DFT results

Crystal & Space group & Functional & Mean atomic volume [Å³ per atom] \\
\hline
trigonal Pt3Bi4Te2 & P31m, No. 157 & DFT (PBEsol) & 25.9 \\
NaCuTe2 & P21/c & r2SCAN meta-GGA & 29.8 \\
K2HgSnTe4 & I-42m & r2SCAN meta-GGA & 35.2 \\
orthorhombic ScTi3N4 & Cmmm, No. 65 & r2SCAN meta-GGA & 9.9 \\
tetragonal Pt5AgSi & P4/mmm, No. 123 & DFT (PBEsol) & 15.4 \\
tetragonal Cu3SiSe4 & I-42m, No. 121 & r2SCAN meta-GGA & 20.5 \\
orthorhombic Cu2SiTe2Se & Cmc2_1, No. 36 & r2SCAN meta-GGA & 24.1 \\
rhombohedral MgIn7Nb8F48 & R-3, No. 148 & DFT (PBEsol) & 20.8 \\
BaLaMgRuO6 & I-4 & r2SCAN meta-GGA & 12.7 \\
rhombohedral VBr3 & R-3, No. 148 & optB88-vdW & 26.8 \\
tetragonal BeGeAs2 & I-42d, No. 122 & r2SCAN+rVV10 & 19.6 \\
orthorhombic Ba6Ge5N2 & Pmmn, No. 59 & r2SCAN meta-GGA & 29.5 \\